DFT results

Compound & Space group & Case & Theory & Remark & Electron affinity [eV] \\
\hline
InCrO$_{3}$ & R$\bar{3}$ & (0001)-oriented surface, 9.4 Å film & r²SCAN & - & 3.3 \\
KNaZnSe$_{2}$ & - & (001)-oriented slab, about 8 Å thick (on the ordered crystal's own axes), with S for the outermost Se & rMS-RPBEl & - & 1.9 \\
RbBrF2 & R-3m & (11-20) surface, 6.8 Å film & r²SCAN+D3(BJ) & - & 2.8 \\
strontium trisulfide & Aea2 & (010)-oriented surface, 12.1 Å film & r²SCAN & - & 3.5 \\
magnesium sesquicarbide & C2/m & (010)-oriented surface, 7.0 Å film & r²SCAN+rVV10 & - & 2.3 \\
Cu$_{2}$SnBr$_{6}$ & - & neutral Cu-on-Sn antisite defect in a sheet, 36-atom cell & HISS & doubtful & 6.7 \\
Cu$_{2}$SiS$_{2}$Se & Imm2 & (010)-oriented surface, 5.5 Å film & r²SCAN & - & 4.0 \\
SnPtO$_{4}$ & - & neutral Sn vacancy in a sheet, 36-atom cell & HSE06 & - & 7.0 \\
rubidium calcium chloride & P4/mbm & (100)-oriented surface, 7.4 Å film & PBEsol & - & 1.9 \\
InAl3P2As2 & R3m & (11-20) surface, 10.0 Å film & HSE06 & - & 4.3 \\
LiMgH$_{3}$ & R$\bar{3}$ & (11$\bar{2}$0)-oriented surface, 5.0 Å film & vdW-DF-cx & - & 1.8 \\
ScMoO4F & C2/m & (110) surface, 10.5 Å film & HISS & - & 4.6 \\
Cu$_{2}$SiSe$_{3}$ & Cc & (010)-oriented surface, 17.4 Å film & HSE06 & - & 4.6 \\
CsHgFCl2 & P21/m & (010) surface, 9.0 Å film & optB88-vdW & doubtful: the cells may differ in a second way, such as a distortion that only some of them made, so their differences needn't come from the stated change & 3.7 \\
BaAgBi & P$\bar{6}$m2 & (11$\bar{2}$0)-oriented surface, 4.9 Å film & r²SCAN+SOC & - & 2.7 \\
antifluorite lithia & - & (311)-oriented surface, 13.8 Å film & r²SCAN & - & 1.2 \\
arsenic tritelluride & - & 2D sheet & revTPSS & - & 4.3 \\
In$_{3}$AlN$_{2}$As$_{2}$ & Cm & (010)-oriented surface, 5.5 Å film & r²SCAN & - & 4.3 \\
YAgSnTe$_{3}$ & P2$_{1}$/m & (010)-oriented surface, 8.5 Å film & vdW-DF2 & - & 4.6 \\
BaSrCa$_{2}$Sb$_{2}$O & I4mm & (100)-oriented surface, 9.6 Å film & HSE06 & - & 2.1 \\
ScCuSe$_{2}$ & - & (110)-oriented slab, about 11 Å thick (on the ordered crystal's own axes), with S for the outermost Se & HSEsol & - & 3.9 \\
Ga$_{2}$Al$_{3}$As$_{3}$Sb$_{2}$ & Imm2 & (100)-oriented surface, 8.3 Å film & LDA & - & 4.2 \\
PbSnSSe & R3m & (11$\bar{2}$0)-oriented surface, 10.5 Å film & PBEsol & doubtful: the cells may differ in a second way, such as a distortion that only some of them made, so their differences needn't come from the stated change & 3.9 \\
SrRuFeO$_{6}$ & P312 & (11$\bar{2}$0)-oriented surface, 10.1 Å film & PBEsol & doubtful: the cell isn't fully relaxed & 5.4 \\